Calculated properties

Crystal, Space group, Case, Functional, Result, expt.
AlBN2, P3m1, at 4 GPa, DFT (PBEsol), lowest optical phonon at the zone centre (negative if imaginary) 301.0 cm⁻¹; mean electronic relative permittivity 4.921, -
ZrS2, -, "2D sheet, biaxial in-plane strain ε = -1%", DFT (PBE), lowest optical phonon at the zone centre (negative if imaginary) 148.2 cm⁻¹, -
Ge2Al2O5, "P-3m1, #164", -, rVV10, lowest optical phonon at the zone centre (negative if imaginary) -151.1 cm⁻¹, -
Bi2O2Se, "I4/mmm, #139", +4.5% axial strain in the [001] direction, MACE-MPA-0+D3(BJ) (machine-learned potential), lowest optical phonon at the zone centre (negative if imaginary) 50.98 cm⁻¹, -
chalcopyrite CdSiAs2, I-42d, -, PET-OMat-S (machine-learned potential), lowest optical phonon at the zone centre (negative if imaginary) 46.75 cm⁻¹, -
Sn2GeSi, P3m1, -, PET-MAD-S 1.6 (machine-learned potential), lowest optical phonon at the zone centre (negative if imaginary) 50.90 cm⁻¹, -
wurtzite AlN, P63mc, -, DFT (PBE), lowest optical phonon at the zone centre (negative if imaginary) 237.2 cm⁻¹; mean electronic relative permittivity 4.542, electronic permittivity = 4.6
MnCo2Ni, "Pmma, #51", -, PET-OMat-S (machine-learned potential), lowest optical phonon at the zone centre (negative if imaginary) 140.4 cm⁻¹, -
ordered AlAs0.5Sb0.5, "P3m1, #156", -, MACE-MPA-0 (machine-learned potential), lowest optical phonon at the zone centre (negative if imaginary) 34.92 cm⁻¹, -
RePtSb, "F-43m, #216", -, AM05, lowest optical phonon at the zone centre (negative if imaginary) 106.6 cm⁻¹, -
YGa2InN4, "I-4m2, #119", -, DFT (PBEsol), lowest optical phonon at the zone centre (negative if imaginary) -247.3 cm⁻¹, -
rhombohedral Sb2Se3, R-3m, -, PBE+D3(BJ), lowest optical phonon at the zone centre (negative if imaginary) 54.59 cm⁻¹, -